Calculated properties

amorphous Si₃N₄ with 4.3×10¹⁴ cm⁻² NH₂ and 4.3×10¹⁴ cm⁻² NH, reaction N-[C3H7Cl2Si]* + HfCl4 → N-HfCl3* + [C3H7Cl2Si]Cl at a full inhibitor layer of trichloro(propyl)silane (bound by Si(nPr)Cl3 + H* → SiC3H7Cl2* + HCl; 2.6 per nm²), less one molecule per cell,, surface cell area 1.16 nm²
functional: r2SCAN+rVV10
remark: an unconfirmed saddle; one patch of a glass that a learned potential made; the slab has a lower form
Bader atomic charge of the N atom taking part in the reaction, at the transition state: -2.19 e
Bader atomic charge of the Si atom taking part in the reaction, at the transition state: 2.89 e
Bader atomic charge of the Hf atom taking part in the reaction, at the transition state: 2.50 e
Bader atomic charge of the Cl atom taking part in the reaction, at the transition state: -0.77 e

TiN(111), with a full layer of NH in the places of the next N, reaction N-H* + RuO4 → N* and (RuO4·H)*, 0.93 nm² cell
functional: r2SCAN+rVV10
Bader atomic charge of the N atom taking part in the reaction, at the transition state: -1.53 e
Bader atomic charge of the H atom taking part in the reaction, at the transition state: 0.54 e
Bader atomic charge of the O atom taking part in the reaction, at the transition state: -0.94 e

Co(0001) (clean surface), reaction C6H6N* + H2 → aniline + H* at a full inhibitor layer of aniline (bound by aniline → C6H6N* + ½ H2; 2.0 per nm²), surface cell area 1.47 nm²
functional: r2SCAN+rVV10
Bader atomic charge of the N atom taking part in the reaction, at the transition state: -1.17 e

GaN(0001) surface with spectator H adatoms away from the reaction site, reaction InCH3(g) + NH2* → NH(InH(CH3))* (insertion in a surface bond) at a surface Ga atom, H adatoms at 0.75 per surface atom, one of them on an adjacent Ga, 1.05 nm² cell
functional: r2SCAN+rVV10
remark: the surface rearranged as it relaxed
Bader atomic charge Q(N) of the reacting atom in the transition-state structure: -1.37 e
Bader atomic charge Q(H) of the reacting atom in the transition-state structure: -0.11 e
Bader atomic charge Q(In) of the reacting atom in the transition-state structure: 1.26 e

bare W(110), reaction [C5H4N]* + Mo(CO)6 → [C5H4N]Mo(CO)5* + CO at a full inhibitor layer of pyridine (bound by pyridine → C5H4N* + ½ H2; 4.7 per nm²), 1.48 nm² cell
functional: r2SCAN+rVV10
Bader atomic charge of the N atom taking part in the reaction, at the transition state: -1.27 e
Bader atomic charge of the Mo atom taking part in the reaction, at the transition state: 1.46 e
Bader atomic charge of the C atom taking part in the reaction, at the transition state: 1.11 e

dehydrated a-SiO₂ (1.4 free OH nm⁻², strained and exposed Si), reaction [C6H5N]H* + MoCl5 → [C6H5N]MoCl4* + HCl at a full inhibitor layer of aniline (bound by aniline → C6H6N* + H*; 1.4 per nm²), surface cell area 1.45 nm²
functional: r2SCAN+rVV10
remark: one patch of a glass that a learned potential made; the slab has a lower form
Bader atomic charge of the N atom taking part in the reaction, at the transition state: -1.56 e
Bader atomic charge of the H atom taking part in the reaction, at the transition state: 0.42 e
Bader atomic charge of the Mo atom taking part in the reaction, at the transition state: 2.01 e
Bader atomic charge of the Cl atom taking part in the reaction, at the transition state: -0.55 e